PET-OMat-S (machine-learned potential) run on CrRu8 (space group I4/mmm) (remark: without LO-TO splitting) finished: highest Γ-point phonon frequency = 222 cm-1
SevenNet-0 (machine-learned potential) run on Ti2WMoCo8 intermetallic (space group P3m1, #156), +1.8% shear, axes [0001] and [1-100] finished: total energy per atom referenced to zero strain = 0.220 meV atom⁻¹, shear stress component = 0.313 GPa